Computed values

rhombohedral Y2C(0001)/cubic SrMg(100) junction / r2SCAN+rVV10 / work of separation W_sep: 1.54 J/m2 / d_min (film–substrate): 3.18 Å
anti-K2NiF4-type Bi2Ca4O, F atom occupying an O lattice site, in the growth limit that most favours this defect / r2SCAN+rVV10 with HSE06 band edges (remark: further charges may be stable) / defect formation energy of the +1 charge state for E_F at the valence band edge: -0.89 eV / defect formation energy of the 0 charge state for E_F at the valence band edge: 0.53 eV
Ag2Cr3S8Sb (R-3m) / r2SCAN + spin-orbit coupling / Cr orbital magnetic moment (spin quantization axis along c): -0.019 μB / orbital moment μ_L of Cr for spins parallel to the a axis: -0.019 μB
B11 AuTi / r2SCAN0 / formation energy from the elements: -0.42 eV atom⁻¹